DFT results

r2SCAN gives LaNi₄Ge (space group Cmmm) a ΔEf of -0.4 eV per atom.
r2SCAN+rVV10 predicts that Rb₄CeU₃Te₈ (space group R3̄m) has a Ce spin moment magnitude (with SOC) of 1.11 μ_B, a U spin moment magnitude (with SOC) of 2.65 μ_B and a spin contribution to the total magnetic moment with SOC of 9.66 μB per formula unit.
r2SCAN+rVV10 predicts that C8H11Cl2CuN2 (space group P-1) has a mh at 7° to [001] of 17 m_e and a hole effective mass mh* at 15° from the (100) normal of 34 m_e.
r2SCAN gives Ag2TiF8 (space group P-3m1) an in-plane electron effective mass m*ab of 14 m_e and an electron m* (∥ c) of 0.37 m_e.
r2SCAN gives Ca2Pt3O8 (space group R-3m) a splitting of the top two valence bands of 0.77 eV.
r2SCAN + SOC gives LaYH₂I₄ (space group P6̄m2) a r²SCAN energy gap with spin-orbit interaction of 2.87 eV.
r2SCAN gives ScIr₄Al₃ (space group P4/mmm) an atomic volume of 14 Å3/atom.
r2SCAN shifted to the HSE06 gap predicts that Nd₂Ti₂O₇ (space group P2₁) has a n(589 nm) at 3° from c of 2.19, a refractive index at 589 nm nearly parallel to a* of 2.23 and an index of refraction for b-polarized light (589 nm) of 2.26.
r2SCAN predicts that Au₄Si (space group C222₁) has a mean imaginary part of the interband dielectric function from 800 to 2500 nm of 38.
r2SCAN+rVV10 gives MnInSn₂S₅ (space group P2₁) a total magnetic moment per atom of 0.0 μB per atom.
r2SCAN gives SrPt₂Si₂ (space group P4/nmm) a DOS(EF) (with SOC) of 0.42 per eV per atom.
r2SCAN gives Ca₂CdO₂Cl₂ (space group C2/m) a second-order elastic constant C44 of 32.2 GPa, a second-order elastic constant C55 of 19.0 GPa, a second-order elastic constant C66 of 16.0 GPa, a second-order elastic constant C15 of -14.9 GPa, a second-order elastic constant C25 of 0.3 GPa and a second-order elastic constant C35 of -3.3 GPa.
HSE06 predicts that TiSnS2 (space group R-3m) has a calculated band gap Eg of 0.0 eV.
r2SCAN gives PdAgAuAl (space group P4mm) a Pd 4d partial density of states at the Fermi level per eV per Pd atom of 0.20, an Ag 4d partial density of states at the Fermi level per eV per Ag atom of 0.044, an Au 5d partial density of states at the Fermi level per eV per Au atom of 0.078 and an Al 3p partial density of states at the Fermi level per eV per Al atom of 0.30.
r2SCAN+rVV10 gives C₁₂H₂₀O₂ (space group P2₁) an electron effective mass m* of 5.60 m_e.
r2SCAN+rVV10 gives CsK₃Na₂Sb₂ (space group P3m1) an average net Bader charge per Cs atom of 0.60 e, an average net Bader charge per K atom of 0.72 e, an average net Bader charge per Na atom of 0.75 e and an average net Bader charge per Sb atom of -2.13 e.